DFT results

Experimentally, PdCaF4 (I4/mcm) has a density of 4.58 g/cm³ (KBrF4 type, X-ray). Calculations on tetragonal PdCaF$_4$ (I4/mcm, no. 140) with PBE0 yield a theoretical least direct gap of 4.29 eV, a density of 4.52 g/cm³ and an energy above competing phases of -8 meV/atom.

Calculations on Y2TiSnO7 (Imma) with r2SCANh yield a theoretical least direct gap of 4.54 eV, a theoretical band gap with spin-orbit coupling of 4.33 eV, a density of 5.68 g/cm³ and an energy above competing phases of 8 meV/atom.

With DFT-HSE06, we obtain for Sb2TeSe2 (R-3m) a theoretical least direct gap of 0.82 eV.

With DFT-HSE06, we obtain for orthorhombic Ga$_3$LaBaO$_7$ (Cmm2, no. 35) a theoretical least direct gap of 5.12 eV.